We ran DFT-PBEsol on Mn diffusion along the coincidence interface of Cu(111) with N-terminated wurtzite AlN(000-1) (matched at 13:9 surface cells, rotated by 13.9°, AlN strained by -2.2% and -2.2%) (remark: the same calculation in r2SCAN missed its lab check; an idealized interface; the cell's two interfaces act on each other across the thin layer) and found that its energy of the substitutional Mn above the most stable state of Mn there is 0.00 eV and its energy of the pair of substitutional Mn and a vacancy on Cu sites above the most stable state of Mn there is 0.59 eV.
We ran DFT-r2SCAN on Mn diffusion along the Σ7 (111) twist grain boundary in fcc Cu (remark: this method missed its lab check) and found that its energy of the substitutional Mn above the most stable state of Mn there is 0.00 eV and its energy of the pair of substitutional Mn and a vacancy on Cu sites above the most stable state of Mn there is 0.16 eV.